DFT results

Q: What does r2SCAN+rVV10 give for the reaction O-Ta(NMe2)4* + OH → O-Ta(NMe2)3(OH)* + NMe2 (ligand's substitution by a radical; following O-H* + Ta(NMe2)5 → O-Ta(NMe2)4* + HNMe2; the grafted Ta is bonded to one O of the surface) on hydroxylated (101) surface of α-cristobalite SiO$_2$, 4.9 OH nm⁻², all single silanols (1.63 nm² cell)?
A: The length of the newly formed Ta-O bond in the product is 2.02 Å.

Task: estimate the r2SCAN+rVV10 result for the reaction O-H* + Ta(NtBu)(NEt2)3 → O-Ta(NtBu)(NEt2)2* + HNEt2 (first ligand exchange) on hydroxylated monoclinic HfO2(001), with 7.6 bridging OH per nm² (1.06 nm² cell).
Answer: length of the newly formed Ta-O bond in the product 2.01 Å

Q: What does r2SCAN+rVV10 give for the reaction Ta(NMe2)5 → Ta(NMe2)4* + NMe2* (dissociative adsorption) on adsorbate-free anatase TiO$_2$(101) (1.16 nm² cell)?
A: The length of the newly formed Ta-O bond in the product is 2.06 Å and the length of the newly formed N-Ti bond in the product is 1.91 Å.